Calculated properties

Task: estimate the r²SCAN result for wolframite-type nickel molybdate (-2.4% [100] uniaxial strain) (remark: not the ground state).
Answer: lowest Γ-point phonon frequency excluding acoustic modes (imaginary reported as negative) 108.8 cm^-1

Task: estimate the PET-MAD-S 1.6 (machine-learned potential) result for Li2 Se4 Si1 Zn1 [I4̄].
Answer: lowest Γ-point phonon frequency excluding acoustic modes (imaginary reported as negative) 66.27 cm^-1

Q: What does r2SCAN+D3(BJ) give for Hf2 S3 Se3 Sn1 [P3m1] ((0001) biaxial strain, ε = +3%)?
A: The lowest Γ-point phonon frequency excluding acoustic modes (imaginary reported as negative) is 17.91 cm^-1.

Task: estimate the LDA result for 2H-silicon ((0001) biaxial strain, ε = +1.5%).
Answer: lowest Γ-point phonon frequency excluding acoustic modes (imaginary reported as negative) 95.83 cm^-1

Q: What does PBEsol give for MgCu2SiS3Se [Cm]?
A: The lowest Γ-point phonon frequency excluding acoustic modes (imaginary reported as negative) is 68.89 cm^-1, the average high-frequency dielectric constant is 7.321 and the n_avg (long-wavelength limit, mean over directions) is 2.706.

Q: What does HSE06 give for Cd1 Se1 Te1 Zn1 [P3m1] ((0001) in-plane biaxial strain of -4.5%, no out-of-plane cell relaxation)?
A: The lowest Γ-point phonon frequency excluding acoustic modes (imaginary reported as negative) is 17.57 cm^-1.

Task: estimate the PBEsol result for Ge1 K2 Mg1 Se4 [I4̄2m] ((110) in-plane biaxial strain of +3.6%, no out-of-plane cell relaxation).
Answer: lowest Γ-point phonon frequency excluding acoustic modes (imaginary reported as negative) 68.22 cm^-1, average high-frequency dielectric constant 5.220 and n_avg (long-wavelength limit, mean over directions) 2.285

Task: estimate the r2SCAN+D3(BJ)-ATM result for double perovskite strontium aluminum niobate.
Answer: lowest Γ-point phonon frequency excluding acoustic modes (imaginary reported as negative) 40.76 cm^-1, average high-frequency dielectric constant 4.238, n_avg (long-wavelength limit, mean over directions) 2.059 and double refraction (ne − no) 0.000

Task: estimate the PBEsol result for corundum vanadium sesquioxide ((112̄0) biaxial strain, ε = +1%).
Answer: lowest Γ-point phonon frequency excluding acoustic modes (imaginary reported as negative) 222.6 cm^-1

Task: estimate the MACE-MPA-0 (machine-learned potential) result for Co1 Ga2 Nb1 [P4/mmm] (-3% strain along [100], no Poisson relaxation).
Answer: lowest Γ-point phonon frequency excluding acoustic modes (imaginary reported as negative) 130.6 cm^-1

Q: What does GFN1-xTB (tight binding) give for TlGa2Al3As6 [P3m1]?
A: The lowest Γ-point phonon frequency excluding acoustic modes (imaginary reported as negative) is 13.01 cm^-1.

Q: What does SOGGA give for As1 In4 N1 P1 Sb1 [Cm]?
A: The lowest Γ-point phonon frequency excluding acoustic modes (imaginary reported as negative) is 34.43 cm^-1.

Q: What does PBEsol give for Ba1 Ir1 O6 Rh1 [P312]?
A: The lowest Γ-point phonon frequency excluding acoustic modes (imaginary reported as negative) is 84.93 cm^-1.

Task: estimate the r²SCAN result for K2BeGeTe4 [I-4].
Answer: lowest Γ-point phonon frequency excluding acoustic modes (imaginary reported as negative) 34.31 cm^-1, average high-frequency dielectric constant 6.705 and n_avg (long-wavelength limit, mean over directions) 2.589

Q: What does r²SCAN give for N2 Pb1 Ti1 Zr1 [Cmcm] (in the ZrTiPbO₂ lattice)?
A: The lowest Γ-point phonon frequency excluding acoustic modes (imaginary reported as negative) is 19.09 cm^-1.

Q: What does PBEsol give for Rh1 W1 Zr2 [P4/mmm]?
A: The lowest Γ-point phonon frequency excluding acoustic modes (imaginary reported as negative) is 118.1 cm^-1, the 300 K lattice-scattering resistivity in the basal plane is 17.80 uOhm cm, the phonon-limited resistivity along the c axis at room temperature is 22.46 uOhm cm, the electron-phonon coupling parameter is 0.395 and the mean free path le of conduction electrons at room temperature is 7.328 nm.

Q: What does PET-MAD-S 1.6+D3(BJ) (machine-learned potential) give for Cl3 Na1 Zn1 [Cmc2₁]?
A: The lowest Γ-point phonon frequency excluding acoustic modes (imaginary reported as negative) is 28.33 cm^-1.

Task: estimate the PBEsol result for Ga1 N1 Zr2 [R3̄m].
Answer: lowest Γ-point phonon frequency excluding acoustic modes (imaginary reported as negative) 122.7 cm^-1, 300 K lattice-scattering resistivity in the basal plane 28.02 uOhm cm, phonon-limited resistivity along the c axis at room temperature 30.91 uOhm cm, electron-phonon coupling parameter 0.430 and mean free path le of conduction electrons at room temperature 6.486 nm

Task: estimate the PBEsol result for silver dicyanamide [Pnma] (-2% [001] uniaxial strain) (remark: doubtful: the cell isn't fully relaxed).
Answer: lowest Γ-point phonon frequency excluding acoustic modes (imaginary reported as negative) -31.23 cm^-1, average high-frequency dielectric constant 3.687 and n_avg (long-wavelength limit, mean over directions) 1.920

Task: estimate the r²SCAN result for Bi2 Cs1 F7 [Cmmm].
Answer: lowest Γ-point phonon frequency excluding acoustic modes (imaginary reported as negative) -71.87 cm^-1

Task: estimate the HSE06 result for Te4 W3 [P6₃/m].
Answer: lowest Γ-point phonon frequency excluding acoustic modes (imaginary reported as negative) 52.15 cm^-1

Q: What does PBEsol give for stannite copper cadmium tin selenide ((100) biaxial strain, ε = -3.6%)?
A: The lowest Γ-point phonon frequency excluding acoustic modes (imaginary reported as negative) is 33.59 cm^-1.

Q: What does r²SCAN give for Ag3 La2 Pt4 Zn1 [C222] ((100) in-plane biaxial strain of +2%, no out-of-plane cell relaxation)?
A: The lowest Γ-point phonon frequency excluding acoustic modes (imaginary reported as negative) is 41.55 cm^-1.

Task: estimate the r²SCAN result for As1 B5 P1 Sb3 [R3m] ((101̄0) biaxial strain, ε = -1.5%).
Answer: lowest Γ-point phonon frequency excluding acoustic modes (imaginary reported as negative) 72.81 cm^-1